{"formula": "gaseous MnH(CO)3⁺", "case": "sextet, cation of: tricarbonylhydridomanganese", "xc": "ωB97X-D3(BJ)", "remark": "a ground state's spin is unsure", "distance between the manganese and hydrogen atoms [Å]": 1.631, "centre-to-ligand Mn–C distance [Å]": 2.328, "θ_C-Mn-C [°]": 102, "C–Mn–H interatomic angle [°]": 116}